Computed values

Calculations on TiTaF7 in C2221 with r2SCAN+U+rVV10 yield a volume of 13 Å³ per atom.
With r2SCAN, we obtain for Sr4TaV3O12 in Im-3m, no. 229 a volume of 12 Å³ per atom.
With r2SCAN+rVV10, we obtain for ZnVTe2 in C2 a formation energy of -0.3 eV per atom.
Calculations on the (0001) facet of W2Be2C3 in P63/mmc, no. 194 with r2SCAN yield a work function of 3.6 eV.
Calculations on Na2Sr2Ti9V2TcO28 in R-3 with r2SCAN+U yield a calculated least direct gap of 0.68 eV.
With r2SCAN+rVV10, we obtain for V2OS3 in P-6m2 (remark: the magnetic order is undecided) a net magnetic moment of 0.2 μB per atom.
With r2SCAN+rVV10, we obtain for rock salt LiCl a bulk modulus of 37 GPa. Experiment gives it a bulk modulus of 31.8 GPa (single crystal, 295 K, single-crystal elastic constants).
Calculations on Cu2MnFeIn2O8 in P21/m with r2SCAN+U yield a density of 6.06 g/cm³ and an energy above competing phases of 30 meV/atom.
Calculations on KBaFeRu3As4 in Pmm2 with r2SCAN yield a shear modulus of 28 GPa and a Young's modulus of 73 GPa.
With r2SCAN, we obtain for NaSmUO5 in P21/c, no. 14 a formation energy of -3.2 eV per atom.
Calculations on HgReCl6 in R-3, no. 148 with r2SCAN+rVV10 yield a shear modulus of 14 GPa and a Young's modulus of 36 GPa.
With G0W0 from HSE06 with spin-orbit coupling, we obtain for SrGe4 in R-3m, no. 166 (start: HSE06) a margin of the class by G0W0 of 0.52 eV, an inversion energy by G0W0 (negative if inverted) of -0.52 eV and a lasting inversion energy by G0W0 of -0.52 eV.